| formula | case | theory | remark | result |
|---|---|---|---|---|
| amorphous Al2O3 film surface with an areal OH density of 7.2/nm² | reaction [C6H6N]* + Ru(tmm)(CO)3 → [C6H6N]Ru(tmm)(CO)2* + CO (Ru(tmm)(CO)3 = tricarbonyl(trimethylenemethane)ruthenium) at a full inhibitor layer of aniline (bound by aniline + OH* → C6H6N* + H2O; 4.5 per nm²), less one molecule per cell,, 1.11 nm² periodic slab, gas held at 10 Pa | transition-state theory on rev-vdW-DF2//r²SCAN+rVV10 | not checked against measurements; an unconfirmed saddle; one patch of a glass that a learned potential made; the slab has a lower form; with estimated vibrations | activation energy for reaction out of the adsorbed state from the Arrhenius equation at 250 °C 1.71 eV; log10 k_fwd (k_fwd in s⁻¹, adsorbed reactant) at 250 °C -4.5; log10 of the reverse rate constant in s⁻¹ at 250 °C 10.5; log10 of the reactive uptake coefficient at 250 °C -19.0 |
| bare Ru(0001) | reaction Ru(PhEt)(Et-chd) → Ru(PhEt)* + Et-chd* (Ru(PhEt)(Et-chd) = (1-ethyl-1,4-cyclohexadiene)(ethylbenzene)ruthenium) at a full inhibitor layer of 3-hexyne (bound by hexyne → C6H9* + ½ H2; 3.2 per nm²), less one molecule per cell,, 1.57 nm² cell, gas at 10 Pa | transition-state theory on rev-vdW-DF2//r²SCAN+rVV10 | not checked against measurements; from a constrained structure, not a true saddle; with estimated vibrations | activation energy for reaction out of the adsorbed state from the Arrhenius equation at 250 °C 4.69 eV; log10 k_fwd (k_fwd in s⁻¹, adsorbed reactant) at 250 °C -30.2; log10 of the reactive uptake coefficient at 250 °C -44.8 |
| amorphous Si3N4 film surface with NH2 and NH site densities of 4.3 and 4.3 nm⁻², respectively | reaction [CH2O3S]H* + RuO4 → [CH2O3S]ORuO2(OH)* at a full inhibitor layer of methanesulfonic acid (bound by MeSO3H + NH2* → CH3SO3* + NH3; 3.4 per nm²), 1.16 nm² periodic slab, gas held at 10 Pa | transition-state theory on r²SCAN+rVV10 | not checked against measurements; an unconfirmed saddle; its edge-sharing tetrahedra may be unusually reactive; one patch of a glass that a learned potential made; the slab has a lower form; with estimated vibrations | activation energy for reaction out of the adsorbed state from the Arrhenius equation at 250 °C 1.75 eV; log10(ν / s⁻¹) of the reaction out of the adsorbed state at 250 °C 11.4; log10 k_fwd (k_fwd in s⁻¹, adsorbed reactant) at 250 °C -5.5; log10 of the reverse rate constant in s⁻¹ at 250 °C -6.3; log10 of the reactive uptake coefficient at 250 °C -15.9 |
| clean Mo(110) | reaction SiH2(NEt2)2 → SiH(NEt2)2* + H* (SiH2(NEt2)2 = bis(diethylamino)silane) at a full inhibitor layer of aniline (bound by aniline → C6H6N* + ½ H2; 2.6 per nm²), less one molecule per cell,, 1.54 nm² periodic slab, gas held at 10 Pa | transition-state theory on r²SCAN+rVV10 | not checked against measurements; with estimated vibrations | activation energy for reaction out of the adsorbed state from the Arrhenius equation at 250 °C 0.23 eV; log10(ν / s⁻¹) of the reaction out of the adsorbed state at 250 °C 13.1; log10 k_fwd (k_fwd in s⁻¹, adsorbed reactant) at 250 °C 10.8; log10 of the reverse rate constant in s⁻¹ at 250 °C 10.4; log10 of the reactive uptake coefficient at 250 °C 0.0 |
| clean Cu(111) | reaction Ta(NMe2)5 → C10H29N5Ta* + H* (by C-H scission; Ta(NMe2)5 = pentakis(dimethylamido)tantalum) at a full inhibitor layer of acetylacetone (enol) (bound by Hacac → C5H7O2* + ½ H2; 2.7 per nm²), less one molecule per cell,, 1.48 nm² periodic slab, gas held at 10 Pa | transition-state theory on r²SCAN+rVV10 | not checked against measurements; an unconfirmed saddle; the inhibitors move aside, over an unknown barrier; with estimated vibrations | activation energy for reaction out of the adsorbed state from the Arrhenius equation at 250 °C 0.59 eV; log10(ν / s⁻¹) of the reaction out of the adsorbed state at 250 °C 14.1; log10 k_fwd (k_fwd in s⁻¹, adsorbed reactant) at 250 °C 8.5; log10 of the reactive uptake coefficient at 250 °C -2.2 |
| amorphous SiO2 film surface with an areal OH density of 4.1/nm² | reaction Mo(CO)6 → Mo(CO)5* + CO at a full inhibitor layer of methanesulfonic acid (bound by MeSO3H + OH* → CH3SO3* + H2O; 3.4 per nm²), less one molecule per cell,, 1.45 nm² periodic slab, gas held at 10 Pa | transition-state theory on HSE06-D3(BJ)//r²SCAN+rVV10 | not checked against measurements; one patch of a glass that a learned potential made; the slab has a lower form; with estimated vibrations | activation energy for reaction out of the adsorbed state from the Arrhenius equation at 250 °C 1.44 eV; log10 k_fwd (k_fwd in s⁻¹, adsorbed reactant) at 250 °C -0.8; log10 of the reverse rate constant in s⁻¹ at 250 °C 12.0; Arrhenius desorption energy E_des of the gaseous product, T = 250 °C 0.18 eV; log10[k_des(product) (s⁻¹)] at 250 °C 11.8; log10 of the reactive uptake coefficient at 250 °C -9.4 |
| clean TiN(100) surface | reaction MoO2Br2 → MoO2Br* + Br* at a full inhibitor layer of acetylacetone (enol) (bound by Hacac → C5H7O2* + ½ H2; 3.4 per nm²), less one molecule per cell,, 1.78 nm² periodic slab, gas held at 10 Pa | transition-state theory on r²SCAN+rVV10 | not checked against measurements; from a constrained structure, not a true saddle; the adsorbed precursor is ionized, so this holds only at about one per cell; the top may be a constrained point on the way into the layer; with estimated vibrations | activation energy for reaction out of the adsorbed state from the Arrhenius equation at 400 °C 0.03 eV; log10(ν / s⁻¹) of the reaction out of the adsorbed state at 400 °C 12.6; log10 k_fwd (k_fwd in s⁻¹, adsorbed reactant) at 400 °C 12.4 |
| amorphous HfO2 film surface with an areal OH density of 6.7/nm² | reaction O-H* + HfCl4 → O-HfCl3* + HCl at a full inhibitor layer of bis(dimethylamino)dimethylsilane (bound by SiMe2(NMe2)2 + H* → SiC4H12N* + C2H7N; 1.7 per nm²), less one molecule per cell,, 1.19 nm² periodic slab, gas held at 10 Pa | transition-state theory on r²SCAN+rVV10 | not checked against measurements; from a constrained structure, not a true saddle; one patch of a glass that a learned potential made; the true top may be higher; with estimated vibrations | activation energy for reaction out of the adsorbed state from the Arrhenius equation at 250 °C 0.86 eV; log10(ν / s⁻¹) of the reaction out of the adsorbed state at 250 °C 13.1; log10 k_fwd (k_fwd in s⁻¹, adsorbed reactant) at 250 °C 4.8; log10 of the reactive uptake coefficient at 250 °C 0.0 |
| bare W(110) | reaction Ru(tmm)(CO)3 → C7H5O3Ru* + H* (by C-H scission; Ru(tmm)(CO)3 = tricarbonyl(trimethylenemethane)ruthenium) at a full inhibitor layer of aniline (bound by aniline → C6H6N* + ½ H2; 2.0 per nm²), 1.48 nm² cell, gas at 10 Pa | transition-state theory on rev-vdW-DF2//r²SCAN+rVV10 | not checked against measurements; with estimated vibrations | activation energy for reaction out of the adsorbed state from the Arrhenius equation at 250 °C 3.55 eV; log10 k_fwd (k_fwd in s⁻¹, adsorbed reactant) at 250 °C -21.1; log10 of the reactive uptake coefficient at 250 °C 0.0 |